First-principles data

| compound | symmetry | system | theory | result |
|---|---|---|---|---|
| HfCuGeP | P4/nmm | - | DFT-r2SCAN | magnetic moment per atom 0.00 μB/atom |
| Li₅P₂ | R3̄m | - | DFT-r2SCAN | magnetic moment per atom 0.00 μB/atom |
| CsInTe₂ | I4/mcm | - | r²SCAN+rVV10 | static dielectric constant κ 8.8 |
| Na2SiO3 | Cmc21 | temperature: 300 | Boltzmann equation in PET-MAD (on a structure that the potential relaxed and DFT didn't) | cutoff MFP giving half of the total lattice thermal conductivity at 300 K by the BTE with a machine-learned force field 18.8 nm |